- B11 TiAu (space group P4/nmm), +2.4% uniaxial strain along [001], other dimensions held: HISS density of states within about 0.2 eV of the Fermi level 0.351 states/eV per atom, mean Fermi velocity 6.394 10⁵ m/s
- SrZn (space group Cmcm, no. 63): PBEsol density of states within about 0.2 eV of the Fermi level 0.928 states/eV per atom, mean Fermi velocity 3.506 10⁵ m/s, Drude plasma energy (mean over directions) 4.156 eV, resistivity times mean free path, ρλ (mean over directions) 13.75 10⁻¹⁶ Ω m²
- NiP (nickel monophosphide) (space group Cmcm, no. 63), at the lattice parameters of MoP: OFR2 density of states within about 0.2 eV of the Fermi level 0.542 states/eV per atom, mean Fermi velocity 4.804 10⁵ m/s
- Zr2Al (space group I4/mcm), on the lattice of Zr2Si: LDA density of states within about 0.2 eV of the Fermi level 1.038 states/eV per atom
- ZrRh2Au (space group P4/mmm, no. 123): SCAN density of states within about 0.2 eV of the Fermi level 0.785 states/eV per atom, mean Fermi velocity 3.246 10⁵ m/s
- W5Mo (space group P-3m1, no. 164), at the lattice parameters of Ta5Mo: LDA density of states within about 0.2 eV of the Fermi level 0.529 states/eV per atom
- Ti5Ta (space group P-62m, no. 189): optB88-vdW density of states within about 0.2 eV of the Fermi level 1.572 states/eV per atom
- Ir2CuZn (space group P4mm, no. 99): rev-vdW-DF2 density of states within about 0.2 eV of the Fermi level 0.766 states/eV per atom, mean Fermi velocity 3.551 10⁵ m/s
- MnCoIrSn (space group Pmmm, no. 47): PBEsol+SOC density of states within about 0.2 eV of the Fermi level 0.673 states/eV per atom, largest spin moment on one atom 3.362 μB, largest orbital moment on one atom, in size 0.066 μB
- Gd3ScO (space group Pm-3m, no. 221): HSE06 (remark: not the ground state) density of states within about 0.2 eV of the Fermi level 0.472 states/eV per atom, spin polarisation near the Fermi level 17.36 %, largest spin moment on one atom 7.268 μB
- Mo2IrSi3 (space group P4/mmm, no. 123): LAK density of states within about 0.2 eV of the Fermi level 0.578 states/eV per atom
- LaPtIn3 (space group I4mm, no. 107), +2% equibiaxial strain in (001), other strain components zero: LDA density of states within about 0.2 eV of the Fermi level 0.519 states/eV per atom
- LaSc2Cu (space group P4mm, no. 99), at the lattice parameters of LaY2Cu: WC density of states within about 0.2 eV of the Fermi level 1.784 states/eV per atom, mean Fermi velocity 1.723 10⁵ m/s
- TiSn (space group I4/mmm): HISS density of states within about 0.2 eV of the Fermi level 0.727 states/eV per atom, mean Fermi velocity 4.209 10⁵ m/s
- TaV2Si6 (space group C222, no. 21), at the lattice parameters of TaNb2Si6: HISS density of states within about 0.2 eV of the Fermi level 0.309 states/eV per atom
- VRh2Ir (space group P4/mmm): PBEsol+SOC density of states within about 0.2 eV of the Fermi level 0.572 states/eV per atom, mean Fermi velocity 4.703 10⁵ m/s